Computed values

Task: estimate the GGA-PBEsol result for Cd₂Be₄Se₃Te₃ (P3m1, no. 156).
Answer: calculated minimum direct band gap 0.474 eV

Task: estimate the HSE06+D3 result for CB4Cl6O (R3m) (at 1 GPa).
Answer: calculated minimum direct band gap 5.409 eV

Q: What does HSE give for In₃Ga₄SbAs₆ (Cm, no. 8)?
A: The calculated minimum direct band gap is 0.314 eV.

Q: What does GGA-PBEsol give for Y4Hf3Zr3O18 (Cm) (at 2.5 GPa)?
A: The calculated minimum direct band gap is 2.854 eV.

Q: What does HSE06@PBE give for InAlPAs (Pmm2) (+3% uniaxial strain along [001])?
A: The calculated minimum direct band gap is 1.677 eV.

Task: estimate the M05-2X result for InSbSSe2 (P3m1).
Answer: calculated minimum direct band gap 2.870 eV and 50th-percentile optical transition energy 5.883 eV

Q: What does r²SCAN give for CdAl4P4Se (R3m)?
A: The calculated minimum direct band gap is 2.682 eV.

Task: estimate the r²SCAN result for wurtzite ZnS (shear strain of +3.6% between the [11̄00] and [112̄0] directions).
Answer: calculated minimum direct band gap 2.698 eV
Experimentally, unstrained ZnS (2H, P63mc) has a band gap of 3.91 eV (2 K, gap at Gamma).

Task: estimate the RS-DDH result for Li₂SiSe₂S (Cmc2₁, no. 36).
Answer: calculated minimum direct band gap 3.920 eV

Task: estimate the r2SCAN+rVV10 result for PtSi₂O₄ (P2₁/c, no. 14).
Answer: calculated minimum direct band gap 1.115 eV

Q: What does r2SCANh give for Y3ScGa4O12 (Pm) (on the lattice of Y3ScAl4O12)?
A: The calculated minimum direct band gap is 6.659 eV.

Q: What does HSE give for Al2PAs (Pmn21)?
A: The calculated minimum direct band gap is 2.329 eV and the directionally averaged hole effective mass (harmonic mean) is 0.386 m_e.

Q: What does HLE17 give for Ca₄SbBr₅ (C2/m, no. 12)?
A: The calculated minimum direct band gap is 1.910 eV.

Task: estimate the HSE result for CdZrSi2O7 (C2).
Answer: calculated minimum direct band gap 5.652 eV and directionally averaged hole effective mass (harmonic mean) 1.959 m_e

Q: What does r²SCAN give for KLiCrO₄ (I4̄, no. 82) ((001) in-plane biaxial strain of +2%)?
A: The calculated minimum direct band gap is 3.224 eV.

Task: estimate the HSE result for Ba₃In₂O₆ (I4/mmm, no. 139) ((001) in-plane biaxial strain of -1.6%).
Answer: calculated minimum direct band gap 3.042 eV and 50th-percentile optical transition energy 9.541 eV

Q: What does HSE give for orthorhombic-I HfO₂ (Pbca, no. 61)?
A: The calculated minimum direct band gap is 6.130 eV.
Experiment gives HfO2 (phase not stated) a smallest direct gap of 5.9 eV.

Task: estimate the HSE result for Mg4ZnCdSe6 (C2).
Answer: calculated minimum direct band gap 1.436 eV and 50th-percentile optical transition energy 6.085 eV

Q: What does PBE0 give for WSnO₄ (Pnna, no. 52) (shear strain of +1.2% between the [010] and [001] directions) (remark: doubtful: the differences between the cells may be largely numerical noise or rounding)?
A: The calculated minimum direct band gap is 2.924 eV.
When unstrained WSnO4 (β, cubic, P213) is measured, the band gap is 2.6 eV.

Q: What does r²SCAN give for HfZrSi₄C₆ (Cm, no. 8) ((001) in-plane biaxial strain of -1%)?
A: The calculated minimum direct band gap is 0.688 eV.

Q: What does HSE06+D3(BJ) give for C₁₀H₁₂N₂S₄ (P1̄, no. 2)?
A: The calculated minimum direct band gap is 3.954 eV.

Q: What does vdW-DF-C09 give for YLuAl₂O₆ (P3̄m1, no. 164) (uniaxial strain ∥ [11̄00]: +1%)?
A: The calculated minimum direct band gap is 3.906 eV.

Q: What does TASK give for MgSiO₃ post-perovskite (external pressure of 4.5 GPa)?
A: The calculated minimum direct band gap is 7.853 eV.
In experiments on MgSiO3 (enstatite, Pbca) at ambient pressure, the band gap is 8.8 eV (300 K, normal-incidence specular reflectance).

Task: estimate the HSE result for Na4K2I5Cl (C2/m) (+1.2% shear strain between [010] and [001]) (remark: doubtful: the differences between the cells may be largely numerical noise or rounding).
Answer: calculated minimum direct band gap 4.503 eV